DFT results

Compound & System & Theory & Remark & a_iso(²⁷Al) [MHz] & ²⁷Al anisotropic hyperfine constant b (A∥ = a + 2b) [MHz] \\
\hline
wurtzite AlN & complex of C on the N site and Zr on the Al site, charge -1, spin 1/2, about Cs symmetry, nucleus: Al with 4 N at 1.86 to 1.91 Å, 3.01 Å from the atom with the most spin & PBEsol on HSE06 geometries & the isotropic part lacks core polarization & 42.0 & -0.46 \\
corundum (Al2O3) & complex of Mg on the Al site and Y on the Al site, charge +1, spin 1, about C1 symmetry, nucleus: Al with 6 O at 1.83 to 2.01 Å, 1.88 Å from the atom with the most spin & HSE06 & the isotropic part lacks core polarization & -12.8 & 0.56 \\